formula; case; method; remark; lowest temperature of the ALD window (scanned from 50 to 400 °C) [°C]
thermal ALD, Co(iPr-amd)2 → H₂O₂, Co on Co(0001); doses: 10 Pa for 2 s then 100 Pa for 10 s, with 5 s purges, iPr-amd: N,N'-diisopropylacetamidinate; a mean-field microkinetic model on optB88-vdW//rev-vdW-DF2 (worse than guessing on published processes); "this model missed its lab check; the precursor already loosens a ligand as it lands; the model has no sink for the precursor's carbon, so any that stays limits growth; saturation is unsure, as dense layers rebuild the surface"; 350
Ru thermal ALD on Ru(10-15) with Ru(chd)(CO)₃ as the precursor and HCOOH as the co-reactant; doses: 10 Pa for 2 s then 100 Pa for 10 s, with 5 s purges, chd: 1,3-cyclohexadiene; a mean-field microkinetic model on rev-vdW-DF2 (worse than guessing on published processes); "this model missed its lab check; every site acts as a step edge in the model; the precursor already loosens a ligand as it lands; the model has no sink for the precursor's carbon, so any that stays limits growth; the precursor may go on decomposing, so the real window may end far lower; by-products leave only because the model's crowding weakens their binding"; 75
thermal Rh ALD on Rh(100) using sequential pulses of Rh(EtCp)(chd), O₃ and H₂; doses: 10 Pa for 2 s then 100 Pa for 10 s then 100 Pa for 10 s, with 5 s purges, chd: 1,3-cyclohexadiene; a mean-field microkinetic model on optB88-vdW//rev-vdW-DF2 (worse than guessing on published processes); "this model missed its lab check; the model has no sink for the precursor's carbon, so any that stays limits growth; saturation is unsure, as dense layers rebuild the surface"; 150
thermal ALD of Cu on Cu(111) using Cu(acac)2 and O₃; doses: 10 Pa for 2 s then 100 Pa for 10 s, with 5 s purges, acac: acetylacetonate; a mean-field microkinetic model on r²SCAN+rVV10//rev-vdW-DF2 (worse than guessing on published processes); "this model missed its lab check; the growth of metal is probably false, as such processes give oxides; the precursor already loosens a ligand as it lands; the model has no sink for the precursor's carbon, so any that stays limits growth; saturation is unsure, as dense layers rebuild the surface"; 125